Q: What does PET-OMat-S (machine-learned potential) give for Ta3Al5 [Pmmm, #47] ((001) plane strained biaxially by +2%)?
A: The ΔE vs. the undeformed cell is 7.107 meV/atom and the mean in-plane stress (negative in compression) is 3.364 GPa.

Q: What does PET-MAD-S 1.6 (machine-learned potential) give for RuNiSnSi [Pmn21, #31] ((100) plane strained biaxially by +0.8%)?
A: The ΔE vs. the undeformed cell is 1.349 meV/atom and the mean in-plane stress (negative in compression) is 1.625 GPa.

Q: What does PET-OMAD-S (machine-learned potential) give for ordered AlSb0.75As0.25 [Amm2, #38] ((001)-plane biaxial strain: +1.6%, cell clamped out of plane)?
A: The ΔE vs. the undeformed cell is 5.192 meV/atom and the mean in-plane stress (negative in compression) is 1.838 GPa.

Task: estimate the MACE-MPA-0 (machine-learned potential) result for Pd4Ni3 [R-3m, #166] ((0001) plane strained biaxially by +3%).
Answer: ΔE vs. the undeformed cell 20.14 meV/atom and mean in-plane stress (negative in compression) 7.123 GPa

Task: estimate the MACE-MPA-0 (machine-learned potential) result for MnFeNiO4 [Imma] (+1.6% uniaxial strain along [100]).
Answer: ΔE vs. the undeformed cell 1.419 meV/atom and axial stress under uniaxial loading (tensile positive) 2.570 GPa

Q: What does PBE+D3 give for MgZnSn2O6 [R3, #146] ((0001) plane strained biaxially by -2%)?
A: The ΔE vs. the undeformed cell is 10.07 meV/atom and the mean in-plane stress (negative in compression) is -6.942 GPa.

Q: What does DFT-PBEsol give for Sc4InN5 [R-3m] (-1.5% biaxial strain in the (0001) plane)?
A: The ΔE vs. the undeformed cell is 8.166 meV/atom and the mean in-plane stress (negative in compression) is -7.585 GPa.

Q: What does DFT-r2SCAN give for BaSrTi2O6 (BST50) [P4/mmm, #123] (+2.4% uniaxial deformation along [100], cell otherwise fixed)?
A: The ΔE vs. the undeformed cell is 7.401 meV/atom and the axial stress under uniaxial loading (tensile positive) is 7.813 GPa.

Task: estimate the PBE+D3(BJ) result for a sheet of Ge2CO2 (-1.5% biaxial strain in its plane).
Answer: ΔE vs. the undeformed cell 5.223 meV/atom and mean in-plane 2D stress (positive = tensile) -2.882 N/m

Task: estimate the DFT-PBE result for ordered Sn1.5Ge1.5As4 [R3, #146] (-1% uniaxial strain parallel to [0001]).
Answer: ΔE vs. the undeformed cell 0.555 meV/atom and axial stress under uniaxial loading (tensile positive) -0.673 GPa

Q: What does GFN1-xTB (tight binding) give for TiN (titanium nitride) ((001)-plane biaxial strain: -4.5%, cell clamped out of plane)?
A: The ΔE vs. the undeformed cell is 67.33 meV/atom and the mean in-plane stress (negative in compression) is -30.97 GPa.

Task: estimate the DFT-PBE result for ordered CdS0.5Se0.5 [R-3m, #166] ((0001) plane strained biaxially by +0.8%).
Answer: ΔE vs. the undeformed cell 0.950 meV/atom and mean in-plane stress (negative in compression) 0.874 GPa

Q: What does MACE-MPA-0 (machine-learned potential) give for In2GeHfO7 [Cm, #8] ((001) plane strained biaxially by -1.5%)?
A: The ΔE vs. the undeformed cell is 4.225 meV/atom and the mean in-plane stress (negative in compression) is -3.107 GPa.

Task: estimate the DFT-PBE result for a freestanding sheet of ZrSnS2Se2 (uniaxial strain of +2% parallel to the shortest primitive vector).
Answer: ΔE vs. the undeformed cell 2.996 meV/atom and σ2D (uniaxial, tensile positive) 1.095 N/m

Task: estimate the SevenNet-0 (machine-learned potential) result for AgBiGe2P4 [I-4] (+2% biaxial strain in the (001) plane).
Answer: ΔE vs. the undeformed cell 3.711 meV/atom and mean in-plane stress (negative in compression) 1.270 GPa

Q: What does DFT-PBE give for Nb3V3As2 [R32, #155] (+1.6% uniaxial strain parallel to [11-20])?
A: The ΔE vs. the undeformed cell is 2.478 meV/atom and the axial stress under uniaxial loading (tensile positive) is 3.330 GPa.